ZrCoAl in P-62m / DFT-r2SCAN / net spin moment: 0.00 μB/atom
LuAlSi in P-6m2 / DFT-r2SCAN / net spin moment: 0.00 μB/atom